Simulation summary

[PBEsol on HSE06 geometries] diamond cubic silicon (Fd-3m, cubic), In–vacancy complex (In_{Si}–Va_{Si}), charge -2, spin 1/2, about C2h symmetry, nucleus: Si with 4 Si at 2.36 to 2.38 Å, 3.94 Å from the atom with the most spin, mean of 4 alike (remark: the isotropic part lacks core polarization): isotropic ²⁹Si hyperfine coupling a = -8.92 MHz, axial ²⁹Si hyperfine coupling b (A∥ = a + 2b) = -1.08 MHz